Compound  Space group  System  Functional  Result
BeRu2Zr  Fm-3m, no. 225  wavelength: 633, thickness: 10  DFT (r2SCAN)  chroma C* 11; share of sunlight that a flat surface absorbs 37 %; transmittance of daylight through a film 10 nm thick 33 %; width of the hyperbolic range of photon energy 0.00 eV; contrast of the reflectance between polarisations at 633 nm 0 points; mean absorption of a small sphere in water from 400 to 700 nm 16.7 μm² per μm³
InPtNa2  F-43m, no. 216  wavelength: 633, thickness: 10  DFT (PBE)  chroma C* 15; share of sunlight that a flat surface absorbs 33 %; transmittance of daylight through a film 10 nm thick 49 %; width of the hyperbolic range of photon energy 0.00 eV; contrast of the reflectance between polarisations at 633 nm 0 points; mean absorption of a small sphere in water from 400 to 700 nm 31.8 μm² per μm³
MgCu2-type Pt2Ba  -  wavelength: 633, thickness: 10  DFT (PBE)  chroma C* 23; share of sunlight that a flat surface absorbs 46 %; share of daylight that a film 10 nm thick passes 27 %; width of the hyperbolic range of photon energy 0.00 eV
Au2Sc  I4/mmm, no. 139  wavelength: 633, thickness: 10  DFT (PBE)  chroma C* 12; share of sunlight that a flat surface absorbs 50 %; share of daylight that a film 10 nm thick passes 22 %; width of the hyperbolic range of photon energy 0.00 eV
AcSbTe  P4/nmm, no. 129  wavelength: 633, thickness: 10  r2SCAN+rVV10  chroma C* 20; share of sunlight that a flat surface absorbs 53 %; transmittance of daylight through a film 10 nm thick 72 %; width of the hyperbolic range of photon energy 1.47 eV; contrast of the reflectance between polarisations at 633 nm 11 points
diyttrium carbide  R-3m, no. 166  wavelength: 633, thickness: 10  DFT (PBEsol)  chroma C* 10; share of sunlight that a flat surface absorbs 59 %; transmittance of daylight through a film 10 nm thick 52 %; width of the hyperbolic range of photon energy 0.00 eV; contrast of the reflectance between polarisations at 633 nm 21 points; mean absorption of a small sphere in water from 400 to 700 nm 18.2 μm² per μm³
Sc3RuC4  Immm  wavelength: 633, thickness: 10  DFT (r2SCAN)  chroma C* 4; share of sunlight that a flat surface absorbs 53 %; transmittance of daylight through a film 10 nm thick 30 %; width of the hyperbolic range of photon energy 0.11 eV; contrast of the reflectance between polarisations at 633 nm 23 points; mean absorption of a small sphere in water from 400 to 700 nm 13.3 μm² per μm³
WTiO4  C2/m, no. 12  wavelength: 633, thickness: 200  DFT (PBEsol)  chroma C* 11; share of sunlight that a flat surface absorbs 68 %; transmittance of daylight through a film 200 nm thick 13 %; width of the hyperbolic range of photon energy 0.19 eV; contrast of the reflectance between polarisations at 633 nm 8 points
ZnPdLi2  F-43m, no. 216  wavelength: 633, thickness: 10  DFT (PBE)  chroma C* 10; share of sunlight that a flat surface absorbs 23 %; share of daylight that a film 10 nm thick passes 45 %; width of the hyperbolic range of photon energy 0.00 eV
ScCo3B2  P6/mmm  -  DFT (r2SCAN)  chroma C* 6; lightness L* 77; redness a* 2; yellowness b* 6; least plasma energy over polarisations 1.92 eV; share of sunlight that a flat surface absorbs 44 %
Al5Ca2Si  P4/mmm, no. 123  wavelength: 532, thickness: 10  DFT (PBEsol)  chroma C* 2; share of sunlight that a flat surface absorbs 26 %; transmittance of daylight through a film 10 nm thick 13 %; width of the hyperbolic range of photon energy 0.00 eV; contrast of the reflectance between polarisations at 532 nm 4 points
LuMgPd2  Fm-3m  wavelength: 633, thickness: 10  DFT (PBEsol)  chroma C* 24; share of sunlight that a flat surface absorbs 28 %; transmittance of daylight through a film 10 nm thick 50 %; width of the hyperbolic range of photon energy 0.00 eV; contrast of the reflectance between polarisations at 633 nm 0 points; mean absorption of a small sphere in water from 400 to 700 nm 38.4 μm² per μm³
Pd4ZnAl3  R-3m  wavelength: 633, thickness: 10  DFT (PBEsol)  chroma C* 40; share of sunlight that a flat surface absorbs 26 %; transmittance of daylight through a film 10 nm thick 67 %; width of the hyperbolic range of photon energy 0.00 eV; contrast of the reflectance between polarisations at 633 nm 2 points
BaMg2Cd2  I4/mmm  wavelength: 300, thickness: 10  DFT (PBEsol)  chroma C* 8; share of sunlight that a flat surface absorbs 30 %; transmittance of daylight through a film 10 nm thick 35 %; width of the hyperbolic range of photon energy 0.00 eV; contrast of the reflectance between polarisations at 300 nm 18 points
SrSb3  Pm-3m, no. 221  wavelength: 513, thickness: 10  r2SCAN+rVV10  chroma C* 6; share of sunlight that a flat surface absorbs 19 %; transmittance of daylight through a film 10 nm thick 25 %; width of the hyperbolic range of photon energy 0.00 eV; contrast of the reflectance between polarisations at 513 nm 0 points
LiSrIn  Pnma  wavelength: 300, thickness: 10  DFT (PBE)  chroma C* 4; share of sunlight that a flat surface absorbs 35 %; transmittance of daylight through a film 10 nm thick 29 %; width of the hyperbolic range of photon energy 0.00 eV; contrast of the reflectance between polarisations at 300 nm 12 points
NiThGeSi  Cmcm, no. 63  wavelength: 633, thickness: 10  DFT (PBEsol)  chroma C* 5; share of sunlight that a flat surface absorbs 41 %; share of daylight that a film 10 nm thick passes 24 %; width of the hyperbolic range of photon energy 0.00 eV
TiTa2  I4/mmm  wavelength: 633, thickness: 10  DFT (PBE)  chroma C* 6; share of sunlight that a flat surface absorbs 34 %; share of daylight that a film 10 nm thick passes 35 %; width of the hyperbolic range of photon energy 0.00 eV
InTlTe  P-3m1, no. 164  wavelength: 633, thickness: 10  DFT (PBEsol)  chroma C* 2; share of sunlight that a flat surface absorbs 41 %; share of daylight that a film 10 nm thick passes 11 %; width of the hyperbolic range of photon energy 0.00 eV
CuRhLi2  P-6m2, no. 187  wavelength: 633, thickness: 10  DFT (r2SCAN)  chroma C* 3; share of sunlight that a flat surface absorbs 31 %; transmittance of daylight through a film 10 nm thick 29 %; width of the hyperbolic range of photon energy 0.85 eV; contrast of the reflectance between polarisations at 633 nm 27 points
GaAuMg  P-62m, no. 189  wavelength: 633, thickness: 10  DFT (PBEsol)  chroma C* 2; share of sunlight that a flat surface absorbs 27 %; transmittance of daylight through a film 10 nm thick 19 %; width of the hyperbolic range of photon energy 0.00 eV; contrast of the reflectance between polarisations at 633 nm 19 points; mean absorption of a small sphere in water from 400 to 700 nm 11.5 μm² per μm³
Ir3Pd3Pt4H2  Pmm2  wavelength: 633, thickness: 10  DFT (PBEsol)  chroma C* 3; share of sunlight that a flat surface absorbs 20 %; transmittance of daylight through a film 10 nm thick 18 %; width of the hyperbolic range of photon energy 0.00 eV; contrast of the reflectance between polarisations at 633 nm 4 points; mean absorption of a small sphere in water from 400 to 700 nm 11.2 μm² per μm³
AuNbZr2  P42/mmc, no. 131  wavelength: 633, thickness: 10  DFT (r2SCAN)  chroma C* 3; share of sunlight that a flat surface absorbs 32 %; transmittance of daylight through a film 10 nm thick 16 %; width of the hyperbolic range of photon energy 0.00 eV; contrast of the reflectance between polarisations at 633 nm 2 points; mean absorption of a small sphere in water from 400 to 700 nm 12.6 μm² per μm³
AlMg2Si3  P4/mmm, no. 123  wavelength: 250, thickness: 10  DFT (PBEsol)  chroma C* 4; share of sunlight that a flat surface absorbs 18 %; share of daylight that a film 10 nm thick passes 13 %; width of the hyperbolic range of photon energy 0.19 eV
Al2Rh2Ba  I4/mmm, no. 139  wavelength: 633, thickness: 10  DFT (PBEsol)  chroma C* 4; share of sunlight that a flat surface absorbs 37 %; transmittance of daylight through a film 10 nm thick 23 %; width of the hyperbolic range of photon energy 0.00 eV; contrast of the reflectance between polarisations at 633 nm 4 points
CaZnGa  P-6m2  wavelength: 633, thickness: 10  DFT (PBEsol)  chroma C* 15; share of sunlight that a flat surface absorbs 34 %; share of daylight that a film 10 nm thick passes 35 %; width of the hyperbolic range of photon energy 0.00 eV
InPt5P  P4/mmm, no. 123  wavelength: 633, thickness: 10  DFT (r2SCAN)  chroma C* 0.00; share of sunlight that a flat surface absorbs 41 %; transmittance of daylight through a film 10 nm thick 16 %; width of the hyperbolic range of photon energy 0.00 eV; contrast of the reflectance between polarisations at 633 nm 1 points
Ga8Cu3Pt  P4/mmm, no. 123  wavelength: 532, thickness: 10  DFT (r2SCAN)  chroma C* 3; share of sunlight that a flat surface absorbs 34 %; transmittance of daylight through a film 10 nm thick 23 %; width of the hyperbolic range of photon energy 0.00 eV; contrast of the reflectance between polarisations at 532 nm 3 points
Au3Ba2K  P-3m1, no. 164  wavelength: 633, thickness: 10  DFT (PBE)  chroma C* 28; share of sunlight that a flat surface absorbs 52 %; share of daylight that a film 10 nm thick passes 74 %; width of the hyperbolic range of photon energy 0.00 eV
SrCd6Bi  P4/mmm  wavelength: 633, thickness: 10  DFT (PBE)  chroma C* 2; share of sunlight that a flat surface absorbs 18 %; share of daylight that a film 10 nm thick passes 25 %; width of the hyperbolic range of photon energy 0.00 eV
AlY2  Pnma, no. 62  wavelength: 633, thickness: 10  DFT (PBEsol)  chroma C* 3; share of sunlight that a flat surface absorbs 43 %; transmittance of daylight through a film 10 nm thick 26 %; width of the hyperbolic range of photon energy 0.00 eV; contrast of the reflectance between polarisations at 633 nm 5 points; mean absorption of a small sphere in water from 400 to 700 nm 16.6 μm² per μm³
Mo6IrSi  Pm-3  wavelength: 633, thickness: 10  DFT (r2SCAN)  chroma C* 2; share of sunlight that a flat surface absorbs 34 %; transmittance of daylight through a film 10 nm thick 9 %; width of the hyperbolic range of photon energy 0.00 eV; contrast of the reflectance between polarisations at 633 nm 0 points